Computed values

[GGA-PBEsol] one Mn adatom on a diamond(111) surface whose top C atoms each carry one H (remark: the same calculation in r2SCAN+rVV10 missed its lab check on metal adatoms): adsorption energy from the free atom (negative if bound) = -0.104 eV
[r²SCAN+rVV10] a single V adatom on bare RuAl(110) (remark: this method missed its lab check on metal adatoms; the program warned about an electronic state; functionals disagree on its spin; the slab's magnetism may be an artefact): adsorption energy from the free atom (negative if bound) = -4.707 eV
[GGA-PBEsol] single manganese adatom on tantalum (110) subjected to 1.5% in-plane biaxial compression (remark: the same calculation in r2SCAN+rVV10 missed its lab check on metal adatoms): adsorption energy from the free atom (negative if bound) = -3.824 eV
[r²SCAN+rVV10] Zn adatom on Nb(110) (remark: this method missed its lab check on metal adatoms): adsorption energy from the free atom (negative if bound) = -1.725 eV